First-principles data

Au4H4Se3S (space group Cm) / HSE06+D3(BJ) (remark: doubtful: the cell and its end members may not have kept one structure) / alloy formation enthalpy from the Aem2 parent compounds AuHS and AuHSe: 2.868 meV atom⁻¹
Au2H2SeS (space group Cm) / rev-vdW-DF2 (remark: doubtful: it includes the strain energy of another functional's geometry) / alloy formation enthalpy from the Aem2 parent compounds AuHS and AuHSe: 5.076 meV atom⁻¹